Computed values

When a BaTiO$_{3}$–BaSnO$_{3}$ perovskite superlattice with (001) orientation (2 and 2 cation planes in turn, stress-free) is calculated with PBEsol (remark: not checked against measurements), the energy relative to 0.5 perovskite BaTiO3 + 0.5 perovskite BaSnO3 is 10.0 meV per formula unit.